Relaxed structures from a DFT study of a free-standing 1.19 nm thick (001) film of Mo2N (I41/amd); 18 atomic layers

They can include metastable forms, forms that only their symmetry keeps from distorting, and reference structures, such as a clean host or a free molecule. Many lattices were held, and may come from another functional.

A film (12 Mo and 6 N atoms), relaxed in PBEsol:
18
Lattice="4.2553 0 0 0 4.2553 0 0 0 25.1" pbc="T T F"
N 0 0 7.367
Mo 2.128 0 7.635
Mo 0 2.128 7.72
Mo 2.128 2.128 9.351
Mo 0 0 9.501
N 2.128 0 9.63
N 2.128 2.128 11.464
Mo 0 2.128 11.558
Mo 2.128 0 11.717
Mo 0 0 13.383
Mo 2.128 2.128 13.542
N 0 2.128 13.636
N 0 0 15.47
Mo 2.128 0 15.599
Mo 0 2.128 15.749
Mo 2.128 2.128 17.38
Mo 0 0 17.465
N 2.128 0 17.733

A film (12 Mo and 6 N atoms), relaxed in r2SCAN:
18
Lattice="4.2553 0 0 0 4.2553 0 0 0 25.1" pbc="T T F"
N 0 0 7.272
Mo 2.128 0 7.57
Mo 0 2.128 7.664
Mo 2.128 2.128 9.282
Mo 0 0 9.445
N 2.128 0 9.594
N 2.128 2.128 11.433
Mo 0 2.128 11.563
Mo 2.128 0 11.719
Mo 0 0 13.381
Mo 2.128 2.128 13.537
N 0 2.128 13.667
N 0 0 15.506
Mo 2.128 0 15.655
Mo 0 2.128 15.818
Mo 2.128 2.128 17.436
Mo 0 0 17.53
N 2.128 0 17.828
